Simulation summary

DFT (PBEsol) run on MnP-type NiGe, +1.6% isotropic strain within the (001) plane finished: calculated Eg = 0.00 eV